NbPd2CoSi4 (Pm) / OFR2 / density of states within about 0.2 eV of the Fermi level 0.372 states/eV per atom
CeNi2In (Fm-3m) / PBEsol+SOC / density of states within about 0.2 eV of the Fermi level 1.426 states/eV per atom
NbPt5Cu2 (I4/mmm) / r2SCAN (remark: doubtful: the average over energy may be far from the value at the Fermi level itself, and can even change the other way) / density of states within about 0.2 eV of the Fermi level 0.425 states/eV per atom
CuSmGe (#129) / HSE06 (remark: not the ground state) / density of states within about 0.2 eV of the Fermi level 0.404 states/eV per atom / spin polarisation near the Fermi level 39.34 % / largest spin moment on one atom 5.203 μB
AlHg5Ag4 (#123) / HSE06 / density of states within about 0.2 eV of the Fermi level 0.239 states/eV per atom
Ni2Pt3 (#2), FM state / HSE06 / density of states within about 0.2 eV of the Fermi level 0.341 states/eV per atom / spin polarisation near the Fermi level -16.85 % / largest spin moment on one atom 1.333 μB
HNiSe2 (#31) / HSE06 / density of states within about 0.2 eV of the Fermi level 0.108 states/eV per atom
Ni2B (dinickel boride) (#140), uniaxially strained by -0.5% along [001] / AM05 / density of states within about 0.2 eV of the Fermi level 0.623 states/eV per atom
As2Te3 (arsenic telluride) (#167) / PBEsol / density of states within about 0.2 eV of the Fermi level 0.173 states/eV per atom
Ru3YSi2 (#191), biaxially strained by -1% in the (10-10) plane / PBEsol (remark: doubtful) / density of states within about 0.2 eV of the Fermi level 0.890 states/eV per atom
Ti4CoAl3 (Cm), +0.5% biaxial strain in the (001) plane / PBEsol / density of states within about 0.2 eV of the Fermi level 0.944 states/eV per atom / energy relative to the unstrained cell 0.379 meV/atom / mean in-plane stress, positive in tension 0.885 GPa
AlAu (#11), uniaxially strained by +0.5% along [001] / r2SCAN+rVV10 / density of states within about 0.2 eV of the Fermi level 0.218 states/eV per atom
Sn4C2TeSe (#187) / PBEsol / density of states within about 0.2 eV of the Fermi level 0.402 states/eV per atom
Sn3Te4 (#166), biaxially strained by +1.5% in the (0001) plane / r2SCAN+rVV10 / density of states within about 0.2 eV of the Fermi level 0.214 states/eV per atom / energy relative to the unstrained cell 3.709 meV/atom / mean in-plane stress, positive in tension 1.188 GPa
Y4Ir3Au (P4/mmm), at 1.5 GPa / r2SCAN-L (remark: doubtful) / density of states within about 0.2 eV of the Fermi level 0.453 states/eV per atom
Al3Cu2Ni (#123), using the AuCu2Al3 cell parameters / LAK / density of states within about 0.2 eV of the Fermi level 0.279 states/eV per atom
ThCr2Si2-type Co2SmP2, uniaxially strained by -1.6% along [001] / PBEsol / density of states within about 0.2 eV of the Fermi level 2.032 states/eV per atom / spin polarisation near the Fermi level 77.79 % / largest spin moment on one atom 5.291 μB / energy relative to the unstrained cell 1.167 meV/atom / uniaxial stress, positive in tension -1.934 GPa
HfMoSi2C4 (P3m1) / PBEsol / density of states within about 0.2 eV of the Fermi level 0.314 states/eV per atom
AgPd2 (#139) / rMS-RPBEl / density of states within about 0.2 eV of the Fermi level 1.081 states/eV per atom / mean Fermi velocity 3.281 10⁵ m/s
WTa7 (#65), +2% axial strain along [100] at fixed cross-section / r2SCAN / density of states within about 0.2 eV of the Fermi level 1.191 states/eV per atom / energy relative to the unstrained cell 6.149 meV/atom / uniaxial stress, positive in tension 5.280 GPa
Al2Pd (#225), under an applied pressure of 8 GPa / HSE06 / density of states within about 0.2 eV of the Fermi level 0.316 states/eV per atom / mean Fermi velocity 12.65 10⁵ m/s
Hf4Ga2GeC (P-3m1) / PBEsol / density of states within about 0.2 eV of the Fermi level 0.605 states/eV per atom
NbInS3 (#11) / HSE06+D3(BJ) / density of states within about 0.2 eV of the Fermi level 0.139 states/eV per atom
FeCrV2 (#225), +4.5% [110]/[001] shear strain / r2SCAN / density of states within about 0.2 eV of the Fermi level 0.315 states/eV per atom / mean Fermi velocity 3.313 10⁵ m/s / energy relative to the unstrained cell 6.318 meV/atom / shear stress 3.892 GPa